Computed values

compound  system  method  remark  energy relative to AbbA BaaB stacking [meV per unit cell]  interlayer spacing between the facing atomic planes [Å]  electrostatic potential step (vacuum above minus below) [mV]  interlayer shear mode of rigid layers [cm-1]  interlayer breathing mode of rigid layers [cm-1]  electron transfer from the lower layer to the upper [×10¹² cm⁻²]
bilayer of GaSe-type GaInS2 (S-In-Ga-S from the bottom) on GaSe in AbbA CbbC stacking  stacking written from the bottom layer up, anion sites capitalized, lattice mismatch fully accommodated by strain  r2SCAN+rVV10  not checked against measurements  3.97  3.188  341.6  13.4  24.9  1.00